| crystal | symmetry | system | method | d(Mo–Mo) (most elongated Mo–Mo bond, tensile strain ε = 0%) [Å] | d(Mo–Mo) (most elongated Mo–Mo bond, tensile strain ε = 1%) [Å] | d(Mo–Mo) (most elongated Mo–Mo bond, tensile strain ε = 2.5%) [Å] | d(Mo–Mo) (most elongated Mo–Mo bond, tensile strain ε = 5%) [Å] | d(Mo–Mo) (most elongated Mo–Mo bond, tensile strain ε = 7.5%) [Å] | d(Mo–Mo) (most elongated Mo–Mo bond, tensile strain ε = 10%) [Å] |
|---|---|---|---|---|---|---|---|---|---|
| molybdenum | Im-3m | ordered Zr-for-Mo substitution (1 per 16 Mo sites), charge-neutral Mo15Zr cell with Pm-3m symmetry, uniaxial tensile loading along [100], all other stress components relaxed to zero | r²SCAN | 3.213 | 3.249 | 3.302 | 3.393 | 3.488 | 3.586 |